Task: estimate the optB88-vdW result for Ti2TaZrSi4 [Cmmm] (-2.25% isotropic strain within the (001) plane).
Answer: average DOS within approximately ±0.2 eV of the Fermi level 0.534 states/eV per atom

Q: What does DFT-LDA give for InCuNi [P3m1]?
A: The average DOS within approximately ±0.2 eV of the Fermi level is 0.509 states/eV per atom.

Q: What does DFT (PBEsol) give for NiCoPd2Ge2 [P-6m2] (in the unit cell of Pd2PtNiGe2)?
A: The average DOS within approximately ±0.2 eV of the Fermi level is 0.662 states/eV per atom.

Q: What does DFT (PBE) give for Nb2TiN3 [P-3m1]?
A: The average DOS within approximately ±0.2 eV of the Fermi level is 0.456 states/eV per atom.

Q: What does DFT-LDA give for AlPbGeH [P3m1]?
A: The average DOS within approximately ±0.2 eV of the Fermi level is 0.127 states/eV per atom.

Task: estimate the LDA (VWN) result for MnCdTe2 [P-3m1] (-3% [0001] uniaxial strain).
Answer: average DOS within approximately ±0.2 eV of the Fermi level 0.765 states/eV per atom, mean Fermi velocity ⟨v_F⟩ 3.423 10⁵ m/s, spin polarisation of the electronic states near the Fermi level -10.97 % and maximum local spin moment 3.773 μ_B

Task: estimate the DFT (PBEsol) result for Zn2CuIrSc4 [R-3m].
Answer: average DOS within approximately ±0.2 eV of the Fermi level 0.548 states/eV per atom

Q: What does DFT (r2SCAN) give for YbSi [Cmcm] (uniaxial ε_[100] = +1.6%, ε_⊥ = 0)?
A: The average DOS within approximately ±0.2 eV of the Fermi level is 0.312 states/eV per atom, the total energy per atom referenced to zero strain is 1.886 meV per atom and the longitudinal stress in uniaxial tension (+) or compression (−) is 1.685 GPa.

Task: estimate the LDA (VWN) result for TiNbMoAl [F-43m] (remark: doubtful).
Answer: average DOS within approximately ±0.2 eV of the Fermi level 0.401 states/eV per atom and mean Fermi velocity ⟨v_F⟩ 2.111 10⁵ m/s

Q: What does DFT (r2SCAN) give for ZrHfN2 [Pmmn]?
A: The average DOS within approximately ±0.2 eV of the Fermi level is 0.255 states/eV per atom.

Task: estimate the optB88-vdW result for HfTaCSn [Pmm2].
Answer: average DOS within approximately ±0.2 eV of the Fermi level 0.662 states/eV per atom and mean Fermi velocity ⟨v_F⟩ 3.164 10⁵ m/s

Q: What does rSCAN give for MoPAs [Cm]?
A: The average DOS within approximately ±0.2 eV of the Fermi level is 0.268 states/eV per atom.

Task: estimate the DFT (PBEsol) result for NbMoN2 [P-3m1] (+2% biaxial strain in the (10-10) plane, other dimensions held).
Answer: average DOS within approximately ±0.2 eV of the Fermi level 0.404 states/eV per atom, mean Fermi velocity ⟨v_F⟩ 5.863 10⁵ m/s, total energy per atom referenced to zero strain 20.80 meV per atom and direction-averaged in-plane stress σ_ip (positive for tension) 16.36 GPa

Task: estimate the DFT (PBE) result for PdCo [P3m1] (FM).
Answer: average DOS within approximately ±0.2 eV of the Fermi level 1.184 states/eV per atom, spin polarisation of the electronic states near the Fermi level -65.51 % and maximum local spin moment 2.075 μ_B
As measured, PdCo (phase not stated) has an ordered moment of 2 μB (for Co, neutron diffraction).

Task: estimate the DFT (PBEsol) result for a 2D form of WTaS4.
Answer: average DOS within approximately ±0.2 eV of the Fermi level 0.402 states/eV per atom

Task: estimate the DFT-LDA result for WTaSe2S2 [P3m1].
Answer: average DOS within approximately ±0.2 eV of the Fermi level 0.429 states/eV per atom